Calculated properties

According to r2SCAN, Co₃SnB (Pm3̄m) has an occupation n_2p per B atom of 2.7 and a barycentre of the filled part of the B 2p band referenced to the Fermi energy of -4.81 eV.
According to r2SCAN+U, TlMnZrF₇ (Cmcm) has an occupation n_4d per Zr atom of 1.5, a Zr 4d-band center vs. VBM (occupied states) of -4.98 eV, an occupation n_2p per F atom of 5.6 and a F 2p-band center vs. VBM (occupied states) of -3.88 eV.
According to r2SCAN, Ta₂Au (P4₂/mnm) has an occupation n_5d per Ta atom of 4.1, a barycentre of the filled part of the Ta 5d band referenced to the Fermi energy of -2.26 eV, an occupation n_5d per Au atom of 9.4 and a barycentre of the filled part of the Au 5d band referenced to the Fermi energy of -5.83 eV.
At the r2SCAN+U level, Ag₂NiNpO₆ (R3̄) shows an occupation n_5f per Np atom of 3.5, a barycentre of the filled part of the Np 5f band referenced to the Fermi energy of -2.41 eV, an occupation n_2p per O atom of 4.7 and a barycentre of the filled part of the O 2p band referenced to the Fermi energy of -3.03 eV.